DFT results

Q: What does RPBE//rev-vdW-DF2 give for adsorbed CH₃O on Mo(110) with preadsorbed (CH₃)₃CN at 2.9 per nm² (surface cell area 1.75 nm²) (remark: the same calculation in rev-vdW-DF2 missed its lab check on clean surfaces; the clean surface's cell may differ in width)?
A: The ΔΔE_ads vs. clean surface (positive = weaker binding) is 0.75 eV.

Task: estimate the optB88-vdW//rev-vdW-DF2 result for CH₃O adsorbed on a (101̄5) ruthenium surface already carrying 1.8 acetylacetonate groups per square nanometer (1.69 nm² cell, acac: acetylacetonate) (remark: the same calculation in rev-vdW-DF2 missed its lab check on clean surfaces; the clean surface's cell may differ in width).
Answer: ΔΔE_ads vs. clean surface (positive = weaker binding) -0.17 eV

Task: estimate the RPBE//rev-vdW-DF2 result for NbBr₅ on Si-terminated NbSi₂(101̄2) with 7.8 Cl atoms per nm² preadsorbed (surface cell area 1.53 nm²) (remark: the same calculation in rev-vdW-DF2 missed its lab check on clean surfaces; the surface itself rearranges; an adsorbed state may be short-lived; it may split as it lands; the layer has a lower arrangement that the search missed; it binds differently on the clean surface).
Answer: ΔΔE_ads vs. clean surface (positive = weaker binding) 1.40 eV

Q: What does rev-vdW-DF2 give for adsorbed SiH₄ on tetragonal WSi₂(112) (Si termination, 18.5 W/nm² preadsorbed) (surface cell area 1.24 nm²) (remark: this method missed its lab check on clean surfaces; an adsorbed state may be short-lived; it may split as it lands; the layer is metastable; it binds differently on the clean surface)?
A: The ΔΔE_ads vs. clean surface (positive = weaker binding) is -2.51 eV.